First-principles data

(101) surface of α-cristobalite SiO₂ with a single-silanol density of 4.9 nm⁻², C atom (in C6H17HfN2Se; bonded to 2 H, N and C; one of 2 alike) of the adsorbed product of the step O-Hf(NEtMe)3* + H2Se → O-Hf(NEtMe)2(SeH)* + HNEtMe (earlier: Hf(NEtMe)4 binds at O-H and loses NEtMe as HNEtMe), 0.61 nm⁻² coverage / PBEsol ΔSCF on r²SCAN+rVV10 geometries (remark: its lab check passed, but had no case like this; the product may have lower forms) / C 1s BE (vs. E_vac of the adsorbate-free surface, one-point calibration to experiment) 290.56 eV